{"compound": "NaMoS₂", "space_group": "P1̄", "method": "HSEsol", "volume per atom [Å^3/atom]": 17}
{"compound": "Hg₂O (dimercury oxide)", "space_group": "Cmcm", "method": "PBEsol", "volume per atom [Å^3/atom]": 20}
{"compound": "KCdAs", "space_group": "P6₃/mmc", "method": "HSEsol", "volume per atom [Å^3/atom]": 29}
{"compound": "Zn₂AlGe₂As₅", "space_group": "C2", "method": "r2SCAN", "volume per atom [Å^3/atom]": 23}
{"compound": "RaBaFeTeO₆", "space_group": "I4̄m2", "method": "r2SCAN+U", "volume per atom [Å^3/atom]": 14}
{"compound": "KPtPb", "space_group": "P2₁3", "method": "r2SCAN", "volume per atom [Å^3/atom]": 33}
{"compound": "NbNF", "space_group": "Pmmn", "method": "r2SCAN+rVV10", "volume per atom [Å^3/atom]": 13}
{"compound": "NaAlVO₄", "space_group": "Cmc2₁", "method": "r2SCAN", "volume per atom [Å^3/atom]": 9}